{"formula": "monoclinic Hf₂CoSn", "sg": "P2₁/m", "xc": "DFT-r2SCAN", "DOS within ~0.2 eV of E_F [states/eV per atom]": 0.701}
{"formula": "monoclinic BeHg₃Zn₂Te₆", "sg": "Cm", "case": "neutral Zn monovacancy (V(Zn)) (site 2 of 2), 36-atom cell", "xc": "DFT-r2SCAN", "average nearest-neighbor outward relaxation at the defect site [Å]": -0.138, "greatest distance moved by any host atom [Å]": 0.185}
{"formula": "monoclinic MoNiB₂", "sg": "P2₁/m", "xc": "MACE-MPA-0 (machine-learned potential)", "ΔH_f [eV/atom]": -0.35}
{"formula": "hexagonal SrIr₆SiAs₃", "sg": "P6̄m2", "xc": "DFT-r2SCAN", "length of lattice vector a [Å]": 7.181, "lattice parameter c [Å]": 3.879}
{"formula": "tetragonal Zr₂AgIn", "sg": "P4/mmm", "xc": "DFT-HSE06", "DOS within ~0.4 eV of E_F [states/eV per atom]": 0.654}
{"formula": "MgPdF6", "sg": "R-3", "case": "(10-10) surface, 5.8 Å film", "xc": "HISS", "remark": "doubtful: it includes the strain energy of another functional's geometry", "surface formation energy [J/m^2]": 1.39}
{"formula": "trigonal ordered SnS₁.₆Se₀.₄", "sg": "P3̄m1", "case": "Cl substitutional on S (Cl(S)) (site 3 of 4), 1 in 24", "xc": "MACE-MPA-0+D3(BJ) (machine-learned potential)", "energy of substitution [eV]": -0.31}
{"formula": "orthorhombic Li₂ZrCoCu₂Al₃", "sg": "Amm2", "xc": "HISS+SOC", "volume per atom [A^3/atom]": 14.6}
{"formula": "VAl₅", "case": "slab model of the (101̄0) surface, about 13 Å thick ({11-20} on the underlying hexagonal axes), with In for the outermost Al", "xc": "HSE03", "calculated VBM–CBM gap [eV]": 0.00}
{"formula": "trigonal IrRhNiAl₃", "sg": "P3m1", "case": "neutral Ni monovacancy (V(Ni)), 36-atom cell, from the pure elements", "xc": "PET-OMat-S (machine-learned potential)", "formation energy [eV]": 0.81}
{"formula": "triclinic Pd₂Sn₂Te₅Se₃", "sg": "P1", "xc": "DFT-PBEsol", "mean Te–neighbor distance (2 nearest neighbors) [Å]": 2.706}
{"formula": "monoclinic YHf₅N₆", "sg": "C2/m", "case": "(010) slab, 14.5 Å film", "xc": "r2SCAN+SOC", "work function φ [eV]": 3.57}
{"formula": "monoclinic Hf₅Se₈", "sg": "C2/m", "xc": "MACE-MPA-0 (machine-learned potential)", "G_VRH [GPa]": 31.65, "aggregate Young's modulus Y (VRH) [GPa]": 79.30, "largest normal-mode wavenumber at the simulation cell's Brillouin-zone center [1/cm]": 210.3, "polycrystalline Poisson's ratio ν (Hill average)": 0.253, "polycrystalline longitudinal elastic wave velocity v_l [km s⁻¹]": 3.416, "transverse acoustic velocity v_T in polycrystalline form [km s⁻¹]": 1.965}
{"formula": "monoclinic Ni₅O₈", "sg": "C2/m", "xc": "PBE0", "remark": "not the ground state", "calculated max. energy gap near E_F [eV]": 2.372, "calculated HOMO-LUMO gap [eV]": 2.372, "highest spin magnetic moment among all atomic sites [μ_B]": 1.681}
{"formula": "triclinic Nb₅Ni₄P₄", "sg": "P1̄", "case": "Co substitutional on Ni (Co(Ni)), 1 in 8", "xc": "DFT-r2SCAN", "DOS within ~0.4 eV of E_F [states/eV per atom]": 0.506}
{"formula": "tetragonal MoCoGa", "sg": "I4mm", "case": "(110) slab, 13.7 Å film", "xc": "r2SCAN+rVV10", "remark": "doubtful: it includes the strain energy of another functional's geometry", "surface formation energy [J/m^2]": 2.40}
{"formula": "Zr2WSi2", "sg": "P4/mbm", "case": "neutral Si vacancy, 30-atom cell", "xc": "DFT-HSE06", "DOS within ~0.4 eV of E_F [states/eV per atom]": 0.338}
{"formula": "Au6Cu5In", "sg": "P2/m", "case": "(001) surface, 19.9 Å film", "xc": "PET-OMat-S (machine-learned potential)", "surface formation energy [J/m^2]": 1.04}
{"formula": "tetragonal CeCo₂Ge₂", "sg": "I4/mmm", "case": "(100) slab, 4.0 Å film", "xc": "rMS-RPBEl", "highest spin magnetic moment among all atomic sites [μ_B]": 0.001}
{"formula": "orthorhombic Ga₂NAs", "sg": "Pmc2₁", "case": "neutral As-on-Ga antisite (As(Ga)) (site 2 of 2), 32-atom cell", "xc": "DFT (LDA)", "DOS within ~0.4 eV of E_F [states/eV per atom]": 0.041}
{"formula": "tetragonal NiAu₄Zn₃", "sg": "P4/mmm", "xc": "SOGGA", "DOS within ~0.2 eV of E_F [states/eV per atom]": 0.389}
{"formula": "monoclinic Y₃RhPd₂In₂Sn", "sg": "Cm", "case": "neutral Y monovacancy (V(Y)) (site 2 of 2), 27-atom cell", "xc": "DFT-PBEsol", "DOS within ~0.4 eV of E_F [states/eV per atom]": 0.659}
{"formula": "TaW₂S₄Se₂", "case": "2D sheet", "xc": "DFT-PBEsol", "DOS within ~0.4 eV of E_F [states/eV per atom]": 0.340}
{"formula": "monoclinic Ga₂Al₄AsSb₅", "sg": "C2", "case": "Ge substitutional on Sb (Ge(Sb)) (site 2 of 5), 1 in 15", "xc": "DFT-r2SCAN", "calculated max. energy gap near E_F [eV]": 0.999, "calculated HOMO-LUMO gap [eV]": 0.000}
{"formula": "cubic LaYRuCu", "sg": "F4̄3m", "case": "(110) slab, 9.8 Å film", "xc": "DFT-r2SCAN", "nearest-neighbor distance averaged over all atoms [Å]": 2.727, "height difference between the highest and lowest nuclei in the film [Å]": 7.827, "smallest interatomic separation [Å]": 2.492}
{"formula": "trigonal SrMgAg₂Zn₂", "sg": "P3̄m1", "case": "(112̄0) slab, 9.0 Å film", "xc": "DFT-r2SCAN", "remark": "doubtful", "DOS within ~0.2 eV of E_F [states/eV per atom]": 0.476}
{"formula": "TiSn₂TaS₈", "case": "2D sheet", "xc": "DFT-PBEsol", "work function φ [eV]": 5.77}
{"formula": "orthorhombic LaIrRhAs₂", "sg": "Cmme", "case": "Si substitutional on As (Si(As)) (4-fold site), 1 in 12", "xc": "DFT-HSE06", "remark": "doubtful: it includes the strain energy of another functional's geometry", "energy of substitution [eV]": -0.41}
{"formula": "tetragonal ZrCuSiP", "sg": "P4/nmm", "case": "neutral Si monovacancy (V(Si)), 32-atom cell, from the pure elements", "xc": "PET-OMAD-S (machine-learned potential)", "formation energy [eV]": 2.18}
{"formula": "orthorhombic chromium selenide bromide", "sg": "Pmmn", "case": "2D sheet, 1 layer", "xc": "TASK", "highest spin magnetic moment among all atomic sites [μ_B]": 3.480}
{"formula": "orthorhombic WAl₃", "sg": "Pmm2", "case": "neutral Al monovacancy (V(Al)) (site 3 of 3), 32-atom cell, Al-rich", "xc": "OFR2", "remark": "doubtful: it includes the strain energy of another functional's geometry", "formation energy [eV]": 2.02}
{"formula": "In3AlAs2Sb2", "sg": "Pmm2", "case": "Sn substituting for As (next to 4 In), 1 in 8", "xc": "optPBE-vdW", "remark": "doubtful: it includes the strain energy of another functional's geometry", "energy of substitution [eV]": 1.06}